Computed values

When the reaction Co(acac)3* → Co(CH3C(O)CHC(CH2)O)(acac)2* + H* on Co/Si-terminated CoSi(100) precovered with 1.3 acac per nm² (1.56 nm² cell, acac: acetylacetonate) is calculated with harmonic transition-state theory on rev-vdW-DF2 (remark: this method missed its lab check on clean surfaces' barriers; any barrier to entering the layer is left out; may be too fast, as any rise to the separated fragments isn't counted), the decadic logarithm of the reactive sticking coefficient at 300 °C in the absence of blocking by the layer is -8.3.
We ran harmonic transition-state theory on optB88-vdW//rev-vdW-DF2 on the dissociation of adsorbed CH3OH into adsorbed CH3O and H on C2H5-precovered Ru(10-15) (5.9 C2H5 per nm²) (slab area 1.35 × 10⁻¹⁴ cm² per cell) (remark: the same calculation in rev-vdW-DF2 missed its lab check on clean surfaces' barriers; the layer has a lower arrangement that the search missed; the search may have missed a lower arrangement of the layer; any barrier to entering the layer is left out) and found that its decadic logarithm of the reactive sticking coefficient at 300 °C in the absence of blocking by the layer is -3.6.